{"compound": "coherently strained Ni on Re(0001)", "method": "RPBE", "remark": "the same calculation in r2SCAN+rVV10 missed its lab check on wetting", "ΔE per atom for adding monolayer 1 from unstrained bulk metal (< 0 for wetting) [eV]": -0.18, "energy per atom to add ML 2, referenced to strain-free bulk metal [eV]": 0.23, "energy per atom to add ML 3, referenced to strain-free bulk metal [eV]": 0.20, "first-monolayer wetting energy per unit area relative to the bulk metal (negative = wetting) [J/m²]": -0.42, "Eb per atom at 1 ML vs. free atoms (positive = bound) [eV]": 4.31, "energy per film atom to move the first monolayer from on top of the substrate to just below its top layer [eV]": 0.67}
{"compound": "WOF4* + SiI3* → WOF3* + SiFI3* step on the (112) surface of tetragonal WSi2 with Si termination", "method": "harmonic transition-state theory on RPBE//rev-vdW-DF2", "remark": "further bonds break past the saddle", "log10 of the forward reaction rate per site in s⁻¹ at unit coverages and 200 °C": 5.6, "log10 of the forward reaction rate per site in s⁻¹ at unit coverages and 300 °C": 6.8, "log10 of the forward reaction rate per site in s⁻¹ at unit coverages and 400 °C": 7.7, "log10 kb (s⁻¹ per site, unit coverages) at 300 °C": 4.9}
{"compound": "underdense amorphous InGaZnO4 of density 5.53 g/cm³", "system": "O atom (bonded to 3 In; to 4 In without the defect; 3.21 Å from the defect) at an O vacancy (charge 0; the missing O was bonded to 2 In and 2 Zn; nearest metals In at 1.6 Å, In at 1.9 Å, Zn at 2.4 Å, Zn at 3.1 Å and Ga at 3.6 Å)", "method": "LAK on r2SCAN geometries", "remark": "such values missed their lab check; a learned potential made the glass", "oxygen-17 quadrupolar coupling C_Q [MHz]": 2.52}
{"compound": "unsupported (101) thin film of I41/amd anatase TiO2 with a thickness of 4 metal-atom layers", "system": "double-sided adsorption, 2 H2O per side per (2×1) cell of 39 Å²", "method": "r2SCAN+rVV10", "remark": "not checked against measurements; sensitive to the arrangement of H", "absolute difference in E_vac between the top and bottom surfaces [eV]": 0.01, "ionisation energy change ΔIE from the bare film (bulk band-edge reference, two-face average) [eV]": -1.10}
{"compound": "interstitial Cu atom in organosilicate glass (SiCOH) with 25% CH2 bridges", "system": "q = +2 e, Fermi level in mid-gap, arithmetic mean over the global-minimum sites of the cells", "method": "DD-PBE0 on r2SCAN geometries", "remark": "not checked against measurements; the glass is a bond-switching model; an electronic state is unsure; this method may prefer other sites", "incorporation energy relative to an isolated Cu atom [eV]": 1.80}
{"compound": "reaction MoCp(CO)2(NO)* → MoCp(CO)(NO)* + CO* on Mo(110) precovered with 11.4 H per nm²", "system": "1.75 nm² of surface per periodic cell", "method": "rev-vdW-DF2", "remark": "the barrier may be too high, as the path starts above the reactants' lowest state", "stretched Mo-C bond length in the TS geometry (bond breaking) [Å]": 2.40, "TS imaginary mode frequency with a frozen slab (absolute value) [cm-1]": 142, "net charge on the adsorbate at the saddle point (Bader partitioning) [e]": -2.56, "zero-point energy correction to the forward activation energy [eV]": -0.02}
{"compound": "amorphous Al2O3 surface with an OH density of 7.2 nm⁻²", "system": "reaction [C2H5O]* + Mo(PhEt)2 → [C2H5O]Mo(PhEt)* + PhEt (Mo(PhEt)2 = bis(ethylbenzene)molybdenum) at a full inhibitor layer of ethanol (bound by EtOH + OH* → C2H5O* + H2O; 5.4 per nm²), less one molecule per cell,, in-plane cell area 1.11 nm², pressure of the gas 10 Pa", "method": "transition-state theory on HSE06-D3(BJ)//r2SCAN+rVV10", "remark": "not checked against measurements; crowded by its periodic images; from a constrained structure, not a true saddle; one patch of a glass that a learned potential made; the slab has a lower form; the top may be a constrained point on the way into the layer; with estimated vibrations", "activation energy for reaction out of the adsorbed state from the Arrhenius equation at 250 °C [eV]": 3.13, "log10 of the rate constant from the adsorbed state in s⁻¹ at 250 °C": -17.9}
{"compound": "the gas-phase reaction Si3H8 + NH3 → SiH(SiH3)2(NH2) + H2", "method": "ωB97M-V//PBE0-D3(BJ) in PySCF", "remark": "not checked against measurements; the barrier from the reactants' complex may be much higher", "ΔH‡ (298 K), one step, relative to separated reactants [kJ/mol]": 151.2}
{"compound": "MoSi2", "space_group": "I4/mmm", "system": "Mo vacancy at the stacking fault on (110), with a shift of 1/4[1-11]", "method": "r2SCAN", "remark": "not checked against measurements", "ΔE_seg (site adjacent to the fault plane, nearest position, negative = segregation favored) [eV]": 0.317, "E_seg at the most stable site near the fault, negative for binding [eV]": -0.330}
{"compound": "a-SiO2/1L-MoS2 heterostructure", "system": "S atom (bonded to 3 Mo at 2.39 Å; 1.5 Å into the monolayer MoS2 from the interface) in a stack", "method": "r2SCAN ΔSCF on HSE06+D3(BJ) geometries", "remark": "atoms' shifts narrowly missed their lab check; one small model of the interface", "core-level S 2p binding-energy shift (relative to the mean line inside the monolayer MoS2) [eV]": 0.00}
{"compound": "dissociation of gas-phase NbH⁺ into Nb⁺ and H", "method": "ωB97M-V//ωB97X-D3(BJ)", "remark": "not checked against measurements; an atom's spin-orbit lowering may be too small", "fragmentation energy at 0 K [eV]": 2.33}
{"compound": "KTaO3 perovskite", "system": "(001) film at +2% biaxial strain, space group Amm2", "method": "r2SCAN+rVV10", "remark": "not checked against measurements", "strain-induced energy change ΔE from the zero-stress state [meV per formula unit]": 58.0, "mean of the two in-plane principal stresses (tension taken as positive) [GPa]": 6.1}